Calculated properties

Q: What does HSE06 (partly with r2SCAN force constants) + T-matrix and Boltzmann transport give for Sb replacing In in InP (indium phosphide) (defect charge +1, spin moment 1 μ$_{B}$, 1×10²⁰ defects per cm³, phonon-electron scattering not included) (remark: the same calculation in r2SCAN missed its lab check on dopants that give free carriers; the defect's scattering is probably a little low; leaves out scattering by the defect's spin or reorientation; from a small supercell, whose images affect the defect strongly)?
A: The average phonon-defect scattering rate at 0.5 THz due to force-constant changes only is 0.38 ns⁻¹, the average phonon-defect scattering rate at 1 THz due to force-constant changes only is 13 ns⁻¹, the average phonon-defect scattering rate at 1.5 THz due to force-constant changes only is 130 ns⁻¹, the average phonon-defect scattering rate at 2 THz due to force-constant changes only is 49 ns⁻¹ and the average phonon-defect scattering rate at 3 THz due to force-constant changes only is 18 ns⁻¹.

Q: What does r2SCAN with HSE06 band edges give for Sb replacing Al in rhombohedral aluminum fluoride (under the most favourable growth conditions for the dopant, Δμ_Sb = 0 eV and Δμ_Al = -5.56 eV relative to the elemental phases) (remark: not checked against measurements)?
A: The charge-state +1 formation energy (E$_{F}$ at the VB maximum) is -1.96 eV, the charge-state 0 formation energy (E$_{F}$ at the VB maximum) is 2.21 eV, the charge-state -1 formation energy (E$_{F}$ at the VB maximum) is 11.41 eV, the charge-state -2 formation energy (E$_{F}$ at the VB maximum) is 20.57 eV and the defect formation energy E^f for a mid-gap Fermi level is 2.21 eV.

Q: What does ωB97X-D3(BJ) give for gaseous norbornadiene⁺ (doublet, cation of: bicyclo[2.2.1]hepta-2,5-diene)?
A: The minimum Hirshfeld charge on a single CH group is 0.08 e, the max. signed Hirshfeld charge on one CH group is 0.18 e, the Hirshfeld fragment charge q(CH$_{2}$) is 0.12 e, the minimum Hirshfeld spin population on a single CH group is 0.02, the max. Hirshfeld spin population per CH group is 0.24 and the Hirshfeld spin on the CH$_{2}$ unit is 0.01.

Task: estimate the r2SCAN + Boltzmann transport result for Si/Rh(100) (fcc) with one Si adatom per cell (simulation cell covering 116 Å² of surface) (remark: this method missed its lab check).
Answer: surface diffuseness 1 − p (0 = fully specular) 0.522, excess resistivity × film thickness per surface, thick-film limit 3.47 μΩ cm nm, diffuse scattering cross section per defect 13.0 Å² and excess ρ·t over the clean surface for a normalized defect density of 1 nm⁻² 0.87 μΩ cm nm